DFT results

Formula  Symmetry  Case  Method  Remark  Result
Ba2CdAsBi  Cmc21  -  HSE12  -  calculated widest band gap in the vicinity of the Fermi level 0.647 eV; calculated HOMO-LUMO energy gap ΔE_HL 0.647 eV
Co7Ti4Ge6  No. 229  point defect Al_Ge, 1 in every 12 substituted  r2SCAN meta-GGA  -  energy of substitution -0.1 eV
SnGe2Te3  No. 156  point defect O_i^0, 24-atom supercell, referenced to the pure elements  MACE-MPA-0 (machine-learned potential)  doubtful: it includes the strain energy of another functional's geometry  energy of formation -1.3 eV
Ti2ZrTe6  No. 162  -  HSE06 hybrid DFT  -  density of electronic states g(E) within roughly 0.4 eV on either side of the Fermi level 0.289 states/eV per atom
PdFr2F4  No. 123  -  r2SCAN meta-GGA  -  a-axis length 6.664 Å; c-axis length 4.128 Å
Pd8SbP2  C2/m  -  v2-sregTM  -  calculated E_gap 0.0 eV
ordered BaInAs0.25P0.75  No. 6  -  DFT-LDA  doubtful: it includes the strain energy of another functional's geometry  ΔH_mix relative to BaInP (Pnma) and BaInAs (Pnma) 1.126 meV atom⁻¹
Al2Cu3Y  No. 191  point defect V_Cu^0, 36-atom host supercell  r2SCAN+SOC  -  density of electronic states g(E) within roughly 0.4 eV on either side of the Fermi level 0.437 states/eV per atom
cubic Al3Ti  -  point defect Mg_Al, 1 in every 24 substituted  PET-MAD-S 1.6 (machine-learned potential)  -  energy of substitution 0.7 eV
Cu3Pd3Pt(10-11)  No. 148  11.0 Å thick layer  HSE06 hybrid DFT  -  density of electronic states g(E) within roughly 0.2 eV on either side of the Fermi level 0.497 states/eV per atom
In4GeS3  Pmmn  -  PET-OMat-S (machine-learned potential)  doubtful: it relaxed to a cell whose proportions differ from the given one's by over 8%  volume 28 Å³ per atom
In3Sc2Y3N8  No. 8  point defect Y_In^0 (site 3 of 3), 32-atom supercell, referenced to the pure elements  optB88-vdW  doubtful: it includes the strain energy of another functional's geometry  energy of formation -4.3 eV
AgTeSe4  No. 13  -  DFT (PBEsol)  without LO-TO splitting  highest-frequency Γ mode without LO–TO splitting 254 cm-1
Tl2ScLaSe4  No. 10  point defect La_Tl^0 (site 1 of 2), 32-atom host supercell  HSE06 hybrid DFT  doubtful: the moment doesn't fit the electron count, so bands are partly filled on this k-mesh  calculated widest band gap in the vicinity of the Fermi level 1.294 eV; calculated HOMO-LUMO energy gap ΔE_HL 0.000 eV; net magnetic moment of the simulation cell (spin only) 1 μB; largest local spin magnetic moment μ_spin 0.339 μB
SnZn2Au8(100)  No. 12  7.1 Å thick layer  vdW-DF-cx  doubtful: it includes the strain energy of another functional's geometry  E_surf 1.6 J m⁻²
VSi2O6(001)  No. 15  5.0 Å thick layer  DFT (PBEsol)  -  largest local spin magnetic moment μ_spin 0.771 μB